Task: estimate the r²SCAN+rVV10 with HSE06 band edges result for MgO2H2 (0001) with a Pd (111) overlayer (remark: this method failed a lab check: a barrier's change between two metals on one substrate).
Answer: φBn 5.11 eV and φBp 1.43 eV

Q: What does r²SCAN with hybrid band edges give for a film of a-Sc0.7Si0.3O1.65 on GaN (remark: a learned potential made the glass; this method failed a lab check: barrier for electrons)?
A: The Ec(insulator) - Ec(semiconductor) is 2.76 eV.

Q: What does r²SCAN+rVV10 with HSE06 band edges give for Fm-3m Cu(100) on F-43m SiGe(110) (remark: this method failed a lab check: a barrier's change between two metals on one substrate)?
A: The φBn is 0.798 eV and the φBp is 0.210 eV.

Task: estimate the r²SCAN+rVV10 with HSE06 band edges result for YScO3 (110) with a Zn (10-10) overlayer (remark: this method failed a lab check: a barrier's change between two metals on one substrate).
Answer: φBn 2.74 eV and φBp 3.57 eV